Simulation summary

crystal; case; functional; remark; result
S substituting for Si at the coincidence interface of B20 CoSi(001) with bcc Ta(110); substituting for Si 1.3 Å from the interface plane, one solute atom per 1.15 nm², matched at 6:15 surface cells, rotated by 1°, Ta strained by 2.7% and -3.2%; DFT (r2SCAN); "not checked against measurements; an idealized interface, with no sites tried inside the Ta; r2SCAN probably overstates its magnetism; the host has moments that may be an artifact; the interface was relaxed in a higher electronic state"; segregation energy relative to a substitutional site in bulk CoSi (negative = favorable segregation) -1.69 eV
Cu on Si sites at the coincidence-matched interface of Ta-terminated WC-type TaN(0001) with B20 CoSi(001); one solute atom per 1.54 nm², matched at 8:21 surface cells, rotated by 0°, TaN strained by -0.5% and -1.5%; RPBE; "not checked against measurements; an idealized interface, with no sites tried inside the TaN; the interface was relaxed in a higher electronic state"; solute segregation energy to the energetically preferred site from a substitutional site in bulk CoSi (negative if bound) -0.75 eV